formula & case & theory & remark & log10(k_rev/s⁻¹) at 300 °C, per site at unit coverages \\
\hline
O abstraction from N2O* forming N2* and O* on Mo(110) functionalized with 2.3 acac per nm² & 1.75 nm² cell, acac: acetylacetonate & harmonic transition-state theory on rev-vdW-DF2 & this method missed its lab check on clean surfaces' barriers; the layer rearranges into a higher form than its reference, and a lower one may exist; the layer has a lower arrangement that the search missed & -13.2 \\
reaction Rh(EtCp)(chd)* → Rh(cyclo[CH2CHCHCHCHCH])(EtCp)* + H* on Rh(111) & chd: 1,3-cyclohexadiene & harmonic transition-state theory on RPBE//rev-vdW-DF2 & an adsorbate's ring lies on the surface, and has nearly left its metal & 0.2 \\
fluorine-assisted abstraction CH3CH2OH* + F* → CH3CH2O* + HF* on Ru(0001) precovered with 11.8 F per nm² & 1.02 nm² surface supercell & harmonic transition-state theory on r2SCAN+rVV10//rev-vdW-DF2 & the same calculation in rev-vdW-DF2 missed its lab check on clean surfaces' barriers; an adsorbed state may be short-lived & 0.4 \\
SiH4* dissociation into SiH3* and H* on the Si-terminated (112) surface of tetragonal WSi2 with 18.5 preadsorbed W atoms per nm² & 1.24 nm² surface supercell & harmonic transition-state theory on RPBE//rev-vdW-DF2 & an adsorbed state may be short-lived; the surface itself rearranges; the layer rearranges into a higher form than its reference, and a lower one may exist; the layer is metastable; only an estimate, as no saddle converged & 0.2 \\
decomposition of surface-bound CH3OH to surface-bound CH2OH and H on Ir(211) with 9.1 coadsorbed CO per nm² & 1.09 nm² surface supercell & harmonic transition-state theory on r2SCAN+rVV10//rev-vdW-DF2 & the same calculation in rev-vdW-DF2 missed its lab check on clean surfaces' barriers; the layer rearranges into a higher form than its reference, and a lower one may exist & 7.3 \\
surface step Si3H8* → SiH3SiH2* + SiH3* on Si-terminated tetragonal MoSi2(112) with a preadsorbed N(CH3)2 coverage of 4.0 nm⁻² & 1.24 nm² surface supercell & harmonic transition-state theory on r2SCAN+rVV10//rev-vdW-DF2 & the same calculation in rev-vdW-DF2 missed its lab check on clean surfaces' barriers; an adsorbed state may be short-lived; only an estimate, as no saddle converged & -5.1 \\
SiHCl2–Cl bond-breaking step SiHCl3* → SiHCl2* + Cl* on Si-terminated Mo3Si(110) with 3.7 N(CH3)2 nm⁻² preadsorbed & 1.35 nm² surface supercell & harmonic transition-state theory on optB88-vdW//rev-vdW-DF2 & the same calculation in rev-vdW-DF2 missed its lab check on clean surfaces' barriers; the layer rearranges into a higher form than its reference, and a lower one may exist; the barrier may be too high, as the path starts above the reactants' lowest state; the search may have missed a lower arrangement of the layer; a lower path may have been missed; DFT didn't follow the whole path & -5.1 \\